Q: What does HSE06 give for Re on Al's site in α-Al2O3 [R-3c] (charge +1, spin 3/2, about C3 symmetry, nucleus: Al with 6 O at 1.82 to 2.01 Å, 2.87 Å from the atom with the most spin, mean of 3 alike)?
A: The ²⁷Al quadrupolar coupling constant is -2.71 MHz, the EFG asymmetry parameter η is 0.13, the Voronoi spin population of the atom is 0.004 electrons, the integrated s spin density inside the atomic PAW sphere is 0.002 electrons and the integrated d spin density inside the atomic PAW sphere is 0.001 electrons.